GaY3S6 [Cmc21], Zn_{Ga}, 1 in every 4 substituted by r2SCAN+D3(BJ)-ATM -> substitution energy 1.45 eV
hexagonal VCsCl3, (11-20) surface plane, t_film = 10.8 Å by GGA-PBEsol (remark: not the ground state) -> EA 2.76 eV